{"formula": "hexagonal PdSnZr", "sg": "P63/mmc", "xc": "WC", "average DOS within approximately ±0.2 eV of the Fermi level [states/eV per atom]": 0.705}